Simulation summary

Q: What does r2SCAN give for Ba4Al3InSn4H4 (No. 156) (remark: doubtful: two programs disagree under PBEsol)?
A: The direction-averaged hole mass mh (harmonic mean) is 0.156 m_0.

Task: estimate the r2SCAN result for Sr4Bi2O (No. 139).
Answer: direction-averaged hole mass mh (harmonic mean) 0.242 m_0

Q: What does PBEsol give for Mg4SnSe5 (Imm2) (remark: doubtful)?
A: The direction-averaged hole mass mh (harmonic mean) is 2.184 m_0.

Q: What does r²SCAN+SOC give for GaAlNSb (No. 9) (remark: doubtful)?
A: The direction-averaged hole mass mh (harmonic mean) is 1.318 m_0.

Q: What does r2SCAN give for AlGaGeO5 (No. 36) (remark: doubtful)?
A: The direction-averaged hole mass mh (harmonic mean) is 1.863 m_0.

Q: What does r²SCAN-L give for Sr2Sn2SeS3 (No. 8)?
A: The direction-averaged hole mass mh (harmonic mean) is 0.139 m_0.

Q: What does rev-vdW-DF2 give for a sheet of HfSeH2 (R-3m) (2 layers)?
A: The direction-averaged hole mass mh (harmonic mean) is 0.418 m_0.

Task: estimate the r2SCAN result for Li2TlAsSe4 (I-42m).
Answer: direction-averaged hole mass mh (harmonic mean) 0.481 m_0, Hill-averaged shear modulus GH 12.79 GPa, Young's modulus (Voigt–Reuss–Hill average) 32.99 GPa, elastic stiffness coefficient c11 50.58 GPa, elastic stiffness coefficient c12 27.00 GPa and elastic stiffness coefficient c13 17.11 GPa

Q: What does r²SCAN+rVV10 give for RhTeBr (P21/m) (remark: doubtful)?
A: The direction-averaged hole mass mh (harmonic mean) is 0.349 m_0.

Task: estimate the rev-vdW-DF2 result for PbSn2Se2Te (P3m1).
Answer: direction-averaged hole mass mh (harmonic mean) 0.342 m_0

Task: estimate the LDA result for ordered Rb0.5K0.5C (No. 62).
Answer: direction-averaged hole mass mh (harmonic mean) 1.863 m_0

Q: What does PBEsol give for ordered Mg0.25Cd0.75Te (No. 215)?
A: The direction-averaged hole mass mh (harmonic mean) is 0.212 m_0, the Hill-averaged shear modulus GH is 13.17 GPa, the Young's modulus (Voigt–Reuss–Hill average) is 35.60 GPa, the elastic stiffness coefficient c11 is 50.60 GPa, the elastic stiffness coefficient c12 is 34.70 GPa and the elastic stiffness coefficient c44 is 18.46 GPa.